First-principles data

HfZr₂S₃ [R32] was studied in DFT-PBE, where its ΔE_f equals -1.60 eV per atom.